DFT results

Ta at the Σ9 (221)[1-10] symmetric tilt grain boundary in bcc Mo, substituting for Mo 2.7 Å from the boundary plane, one solute atom per 0.89 nm² by DFT-r2SCAN (remark: this method missed its lab check) -> segregation energy from a substitutional site in bulk Mo (negative if bound) 0.04 eV